DFT results

OFR2 predicts that tetragonal Hf2Au3Cu (P4mm) has a computed band gap E_g of 0.0 eV.

SevenNet-0 (machine-learned potential) predicts that Mg3GaN3 (P4/mmm) has an elastic constant C44 of 21.92 GPa, an isotropic Poisson ratio (VRH) of 0.320, an isotropic aggregate V_P of 6.997 km s⁻¹, a transverse acoustic velocity v_T in polycrystalline form of 3.601 km s⁻¹ and a Debye characteristic temperature from elastic data of 525.4 K.

r2SCAN predicts that cubic HfAuCuIn (F-43m) has a formation energy per atom of -0.3 eV/atom.

PET-OMAD-S (machine-learned potential) gives tetragonal Y2PdCd (P4/mmm) a lowest zone-center optical phonon frequency (negative if imaginary) of 87.98 1/cm.

PBEsol gives tetragonal In2Ga3N5 (I-4m2) an electron band mass of 0.07 m0.

HSE06 predicts that tetragonal Pt2AgAu5 (I4/mmm) (-3% [110] uniaxial strain) has a computed band gap E_g of 0.0 eV.

PBEsol predicts that monoclinic MgCdPb4S2Se4 (Cm) (remark: doubtful) has an ε_s of 53.

r2SCAN gives hexagonal titanium diboride (remark: without LO-TO splitting) a highest-frequency Γ mode without LO–TO splitting of 894 1/cm.

PBEsol gives InGaAlAs3 (P3m1) (-3% uniaxial strain along [0001]) a strain energy per atom of 7.976 meV atom⁻¹ and a uniaxial tensile stress (negative in compression) of -3.420 GPa.

HSE06 predicts that CaRh2GaSi (I4mm) (at 5 GPa) has a density of states within about 0.2 eV of the Fermi energy of 0.319 states/eV per atom.

PBEsol predicts that trigonal ZrTiNbN3 (P312) has an electron-phonon resistivity at 300 K of 34 μΩ-cm.

LDA predicts that rhombohedral ScBiS3 (R3c) has a formation energy per atom of -1.2 eV/atom.

PET-OMAD-S (machine-learned potential) predicts that orthorhombic V3W2 (Fmmm) has a volume per atom of 14 Å³ per atom.

r2SCAN predicts that tetragonal BaCuGa3 (I4mm) has a crystal density of 6.396 g cm⁻³, a mean nearest-neighbour (NN) spacing of 2.722 Å, an a-axis length of 4.419 Å, a cell length c of 10.90 Å and an avg. 1NN shell distance (Ga site) of 2.558 Å.

r2SCANh predicts that trigonal YAgSe2 (P3m1) (cell parameters taken from YAgS2) has a computed lowest direct bandgap of 3.029 eV.

r2SCAN+D3(BJ) gives trigonal CsScGeBr6 (P312) (shear strain of +4.5% between the [11-20] and [0001] directions) (remark: without LO-TO splitting) a highest-frequency Γ mode without LO–TO splitting of 257 1/cm.